Computed values

Crystal	Symmetry	System	Theory	Remark	Result
the aqueous cleavage of the Si-O bond of Si(OPO(OH)2)(OSiH3)2-OSiH3 (a cluster model of SiO2) by HF2⁻	-	3 further explicit waters, etchant at 1 mol/L, associative path	ωB97M-V/SMD//B3LYP-D4	this method missed its lab check	gas-phase electronic contribution to the activation free energy at 25 °C 22.9 kJ mol⁻¹; solvation contribution to the Gibbs free energy of activation (implicit solvent, 25 °C) -2.9 kJ mol⁻¹; zero-point correction to the Gibbs free energy barrier at 25 °C -0.4 kJ mol⁻¹; thermal enthalpy term ΔH‡_therm of the Gibbs energy of activation at 25 °C -4.8 kJ mol⁻¹; entropic component of the activation free energy (−TΔS, 25 °C) 12.3 kJ mol⁻¹
the aqueous conversion of [WO3(H2SiO4)]²⁻ (distorted trigonal bipyramidal, singlet, ligand bound by 2 O, protonated at O ×2) to [WO2(H3SiO4)(OH)3]²⁻ (octahedral, singlet, ligand bound by 1 O, protonated at O ×3)	-	balanced by liquid water; ligand, in any protonation state: silicate	r2SCAN-D4/SMD//B3LYP-D4 with no outer waters	not checked against measurements	change in standard Gibbs free energy at 25 °C 2.5 kJ mol⁻¹
diamond cubic Si	Fd-3m	vacancy of Si next to interstitial F, charge +1, Cs symmetry	RPBE at r2SCAN's lattice	the structure may be metastable in r2SCAN	defect bond length d_F-Si from a single-k-point calculation in the 64-site supercell 1.688 Å
clean IrO2(110)	-	etch step XeF2(g) → F (on 1 Ir) + XeF (near the surface, with no covalent bond to it) (XeF2 breaking its Xe-F bond), 1.20 nm² cell	r2SCAN+rVV10	not checked against measurements; no saddle was found	energy barrier from the start of the reaction path 0.00 eV
bare Mo(110)	-	C atom (bonded to H, 2 C and Ru, and to Mo of the surface; C-C 1.52 to 1.53 Å, C-Ru 2.12 Å, C-surface Mo 2.29 Å; one of 2 alike) of intact adsorbed (benzene)(1,3-cyclohexadiene)ruthenium, coverage 0.89 per nm²	PBEsol ΔSCF on r2SCAN+rVV10 geometries	not checked against measurements; partly dissociated, with a bond stretched by over 18%	core-level C 1s binding-energy shift (relative to C bonded to H, 2 C and Ru in gaseous Ru(C6H6)(chd), 1.43, 1.52 and 2.16 Å from its heavy neighbours, after adding the adsorbate-free surface's work function) -0.19 eV
organosilicate glass (SiCOH) with one methyl group to three Si (modelled as Si30C10O55H30)	-	reaction Si-CH3 + H2O → Si-OH + CH4 of one molecule with one Si-CH3 bond, at one 1.83 Å bond picked for a low product, with the attacked Si bonded to 3 O and 1 C, and the leaving C to 3 H and 1 Si at angles of 109°, 112° and 113° to the bond, in the product	r2SCAN+rVV10	the glass is a bond-switching model	partial charge of the attacked silicon from Bader analysis 3.26 e; net Bader charge on the reacting molecule's O -1.48 e
Al-doped HfO2/SiO2 gate stack on Si(001)	-	Si dangling bond (backed by two Si and one O) (charge +1; 1.0 Å into the Si from the Si/SiO2 interface at the channel's upper face; nearest its centre are Si at 0.0 Å, O at 1.6 Å and Si at 2.3 Å) in a stack	PBEsol on HSE06 geometries	atoms' shifts narrowly missed their lab check; one small model of the interface	change in Si 2p binding energy on introducing the defect (initial-state model, 2-atom average at 3.9 Å from the defect centre) 0.41 eV; change in Si 2p binding energy on introducing the defect (initial-state model, 2-atom average at 4.0 Å from the defect centre) 0.32 eV; change in O 1s binding energy on introducing the defect (initial-state model, 2-atom average at 4.1 Å from the defect centre) 0.33 eV; defect-induced initial-state ΔE_B(Si 2p) for one atom at a distance of 4.2 Å from the defect center 0.29 eV
reactant complex of the gas-phase reaction Si(CH3)3(N(CH3)2) + Si(OH)(NH2)3 → Si(CH3)3(OSi(NH2)3) + HN(CH3)2	-	singlet; second reactant: a molecular model of a silanol on nitride; surface modeled: silicon nitride	ωB97X-D3(BJ)	-	entropy difference ΔS vs. free reactants (298 K, 1 bar) -183.2 J/(mol K); sum of Hirshfeld charges on the atoms of the first reactant 0.09 e
dissociative electron attachment to gas-phase YCl3 yielding YCl2⁻ + Cl	-	-	CCSD(T)//ωB97X-D3(BJ)	not checked against measurements	0 K thermochemical threshold energy 3.66 eV
loss of F⁻ from GeH2F2 on gas-phase electron attachment to leave neutral GeH2F	-	-	CCSD(T)//ωB97X-D3(BJ)	not checked against measurements	0 K thermochemical threshold energy 2.26 eV
CH2CHCHCH2O* + O* → CH2CHCCH2O* + OH* on Ru(10-15)	-	-	harmonic transition-state theory on RPBE//rev-vdW-DF2	-	common logarithm of the rate constant of the forward reaction in s⁻¹ per site, at 200 °C and unit coverages -11.2; common logarithm of the rate constant of the forward reaction in s⁻¹ per site, at 300 °C and unit coverages -7.0; common logarithm of the rate constant of the forward reaction in s⁻¹ per site, at 400 °C and unit coverages -4.1; 300 °C reverse rate constant per site at unit coverages, log10(k/s⁻¹) 0.7
O-site Cl in amorphous Ga-Zn mixed oxide ([Ga]:[Zn] = 1:5)	-	at an O site originally bonded to Ga at 1.80 Å, Ga at 1.82 Å, Zn at 1.96 Å, Fermi level at the conduction band minimum, against ½Cl2 and ½O2	r2SCAN	a learned potential made the glass; not checked against measurements; one site in one model	formation energy in charge state +1 2.55 eV
4H-SiC	P63mc	F on C's site next to interstitial O, in its lowest form at each charge	DD-r2SCAN	not checked against measurements	transition level ε(+/0) measured from the VBM 2.95 eV; ∂(ε(+1/0) − E_VBM)/∂P 8 meV/GPa; d(E_C − E_T)/dp, +1/0 level -5 meV/GPa
HCl on C(100)-(2×1):H with one H per dimer carbon	-	coverage 0.99 per nm², intact	RPA@PBEsol//r2SCAN+rVV10	not checked against measurements	adsorbate binding energy E_b (more negative = stronger binding) -0.10 eV
gas-phase dissociation SiH(OMe) → SiH + OCH3	-	-	PBE0-D3(BJ)//ωB97X-D3(BJ)	not checked against measurements	BDE(0 K) 4.41 eV
the gas-phase reaction HfCp2Cl2 + HF → HfCp2FCl + HCl	-	-	transition-state theory on ωB97M(2)//PBE0-D3(BJ)	not checked against measurements; the barrier from the reactants' complex may be much higher	log10 k_eff (s⁻¹) per molecule at 100 Pa co-reactant pressure and 200 °C -0.8; log10 k_eff (s⁻¹) per molecule at 100 Pa co-reactant pressure and 300 °C -0.3; log10 k_eff (s⁻¹) per molecule at 100 Pa co-reactant pressure and 400 °C 0.1